Calculated properties

1T-hafnium disulfide; PBE; direction-averaged hole mass mh (harmonic mean): 0.769 m0
triclinic ordered Sn₀.₂₅Ge₀.₅Si₀.₂₅O₂ [P1̄]; WC; direction-averaged hole mass mh (harmonic mean): 1.461 m0; excess enthalpy over a mechanical mixture of C2/m Ge₃SiO₈ and C2/m Sn₃SiO₈: 28.40 meV atom⁻¹
monoclinic BiSbSeTe₂ [C2/m], 2D sheet, 1-layer slab; PBE+D3 (remark: doubtful); direction-averaged hole mass mh (harmonic mean): 0.793 m0
orthorhombic Cs₂AgAuO₂ [Fmmm]; PBE+D3(BJ) (remark: doubtful); direction-averaged hole mass mh (harmonic mean): 3.314 m0
monoclinic ScBiSb₂Se₃Te₃ [Pm]; PBE; direction-averaged hole mass mh (harmonic mean): 0.629 m0; excess enthalpy over a mechanical mixture of Pm Bi₂Sb₂Se₃Te₃ and Pm Sc₂Sb₂Se₃Te₃: 2.136 meV atom⁻¹
orthorhombic Cs₄MnCoS₄ [I222]; PBE (remark: doubtful); direction-averaged hole mass mh (harmonic mean): 2.934 m0; excess enthalpy over a mechanical mixture of Ibam Cs₂MnS₂ and Ibam Cs₂CoS₂: 9.682 meV atom⁻¹
monoclinic Li₈Ge₂SO₇ [Pm]; rSCAN (remark: doubtful); direction-averaged hole mass mh (harmonic mean): 1.663 m0
GeBiSbTe4 [R3m]; r2SCAN+rVV10; direction-averaged hole mass mh (harmonic mean): 0.059 m0
monoclinic W₂MoS₃Se₃ [Cm], 2D sheet, 1-layer slab; rev-vdW-DF2; direction-averaged hole mass mh (harmonic mean): 0.506 m0
monoclinic Mg₂SnBr₆ [C2/m]; revPBE+D3(BJ); direction-averaged hole mass mh (harmonic mean): 1.188 m0
Si3Ge2Sn [P3m1]; r2SCAN (remark: doubtful: the gap is so narrow that the bands may be inverted); direction-averaged hole mass mh (harmonic mean): 0.113 m0
monoclinic ordered Cd₀.₅Zn₀.₅Mo₀.₅W₀.₅O₄ [P2]; PBEsol (remark: doubtful); direction-averaged hole mass mh (harmonic mean): 1.079 m0
monoclinic ordered WS₀.₅SeTe₀.₅ [Cm], 2D sheet, 2-layer stack; r2SCAN+D3(BJ) (remark: doubtful); direction-averaged hole mass mh (harmonic mean): 0.472 m0
rhombohedral HfZr₂Se₆ [R3̄], 2D sheet, 1-layer slab; PBE; direction-averaged hole mass mh (harmonic mean): 0.178 m0
orthorhombic lead iodide (PbI₂) [Cmce], 2D sheet, 4-layer stack; LDA; direction-averaged hole mass mh (harmonic mean): 0.946 m0
LaYAg2W4O16 [C2]; r2SCAN (remark: doubtful); direction-averaged hole mass mh (harmonic mean): 3.106 m0
rhombohedral La₂ScAlO₆ [R3̄]; LAK (remark: doubtful); direction-averaged hole mass mh (harmonic mean): 1.101 m0
monoclinic Cs₂GaBSe₆ [P2₁]; AM05; direction-averaged hole mass mh (harmonic mean): 1.633 m0
rhombohedral NaLiGeTeO₆ [R3]; PBEsol (remark: doubtful); direction-averaged hole mass mh (harmonic mean): 4.631 m0
Hf5ZrSi2O16 [I-4m2]; r2SCAN (remark: doubtful); direction-averaged hole mass mh (harmonic mean): 2.916 m0
monoclinic ordered InSe₀.₅S₀.₅ [Pm], 2D sheet, 2-layer stack; r2SCAN+D3(BJ); direction-averaged hole mass mh (harmonic mean): 4.226 m0
monoclinic K₄AgAuP₂ [C2/m]; PBE+D3(BJ) (remark: doubtful); direction-averaged hole mass mh (harmonic mean): 2.053 m0
Hf₂SnS₅O, 2D sheet; PBE; direction-averaged hole mass mh (harmonic mean): 0.339 m0
Ba2GeSe2TeS [Pm]; r2SCAN; direction-averaged hole mass mh (harmonic mean): 0.585 m0
triclinic HfSn₃Ge₂Si₂O₁₆ [P1]; PBE (remark: doubtful); direction-averaged hole mass mh (harmonic mean): 5.657 m0
SiGe3N4O2 [P1]; PBE (remark: doubtful); direction-averaged hole mass mh (harmonic mean): 2.565 m0
monoclinic Sn₂PtS₃Se₃ [Cm]; r2SCAN; direction-averaged hole mass mh (harmonic mean): 0.664 m0
monoclinic Ga₂AlAs₃ [Pm]; PBEsol; direction-averaged hole mass mh (harmonic mean): 0.121 m0
monoclinic CdMnCl₄ [C2/m]; rev-vdW-DF2 (remark: doubtful); direction-averaged hole mass mh (harmonic mean): 1.624 m0
CdI2-type MgI2 [P-3m1]; r2SCAN+D3(BJ); direction-averaged hole mass mh (harmonic mean): 0.757 m0
monoclinic SnPtS₄ [P2/m], 2D sheet, 3-layer stack; r2SCAN+rVV10+SOC; direction-averaged hole mass mh (harmonic mean): 0.944 m0
orthorhombic ordered MgZnSn₀.₅Si₀.₅O₄ [Imm2]; PBEsol (remark: doubtful); direction-averaged hole mass mh (harmonic mean): 2.132 m0